Task: estimate the LDA result for K1 Li3 Nb4 O12 (space group R3, no. 146) (remark: doubtful).
Answer: CBM effective mass 1.64 m_0

Q: What does PBEsol give for Ge1 O8 Sn2 Zn2 (space group C2/m, no. 12)?
A: The CBM effective mass is 0.28 m_0.

Q: What does PBEsol give for LaYTa2O8 (space group P2)?
A: The CBM effective mass is 1.71 m_0.

Q: What does r2SCAN+rVV10 give for a sheet of CrOCl (chromium(III) oxychloride) (space group Pmmn, no. 59) (2-layer slab)?
A: The CBM effective mass is 1.18 m_0.

Q: What does PBE give for Al2 B2 Ga1 N6 Sc1 (space group Cm, no. 8)?
A: The CBM effective mass is 1.71 m_0.

Q: What does LDA give for Ge2Sb2Se5 (space group P-3m1) (remark: doubtful: the gap is so narrow that the bands may be inverted)?
A: The CBM effective mass is 0.14 m_0.

Task: estimate the PBE result for ordered In₀.₇₅Ga₀.₂₅P (space group P4̄3m, no. 215).
Answer: CBM effective mass 0.05 m_0

Task: estimate the PBE result for Hf3 S4 Se2 (space group Cm, no. 8) (remark: doubtful).
Answer: CBM effective mass 0.51 m_0